Simulation summary

H_fcc/Ru(0001) at θ_H = 1, surface Ru atom (bonded to 12 Ru; 2.1 Å below the surface's top heavy atom; one of 16 alike)
functional: r2SCAN+rVV10
shortest bond length Ru-Ru: 2.62 Å
longest bond length Ru-Ru: 2.70 Å